PBE0-D3(BJ) gives the gas-phase reaction MoOBr3 → MoBr3 + O (remark: not checked against measurements) a bond dissociation energy at 298 K (as an enthalpy) of 571.7 kJ mol⁻¹ and a reaction entropy at 298 K and 1 bar of 131 J/(mol K).
ωB97M-V//ωB97X-D3(BJ) predicts that the gas-phase dissociative ionization e⁻ + TiCpH → TiCp⁺ + H + 2 e⁻ (remark: not checked against measurements) has a thermochemical threshold at 0 K of 8.67 eV.
ωB97M-V/SMD//B3LYP-D4 predicts that Si–Ge bond cleavage in SiH2(GeH3)-GeH3 (SiGe cluster model) by HF with acetic acid in aqueous solution (3 further explicit waters, etchant at 1 mol/L, its parts already together, associative path) (remark: this method missed its lab check) has an electronic energy of the reactant complex relative to the isolated reactants of -24.0 kJ mol⁻¹, a ΔE_el(separated reactants → TS1, Si–F formation + 2 H transfers) of 23.8 kJ mol⁻¹, an electronic energy of intermediate 1 (adduct) referenced to the infinitely separated reactants of 14.9 kJ mol⁻¹, an electronic energy of the second saddle point (Si-Ge breaking) relative to the separated-reactant asymptote of 39.9 kJ mol⁻¹, an electronic energy of IM2 (bond cleaved, new group attached to the centre) with respect to the isolated reactants of 31.4 kJ mol⁻¹ and a TS3 electronic energy (H transfer, vs. free reactants) of 36.9 kJ mol⁻¹.
PBE0-D3(BJ)//ωB97X-D3(BJ) predicts that the gas-phase dissociative ionization e⁻ + BCl2(NHtBu) → BCl(NHtBu)⁺ + Cl + 2 e⁻ (remark: not checked against measurements) has a thermochemical threshold at 0 K of 11.34 eV.